Compound & Symmetry & Case & Functional & Result \\
\hline
CaB2C2 & I4/mcm & carriers: electrons & HSE06 with spin-orbit coupling where it matters & mean electron effective mass 0.57 m_e \\
YMo3O6 & R3 & - & r2SCAN+U & formation energy -2.4 eV/atom \\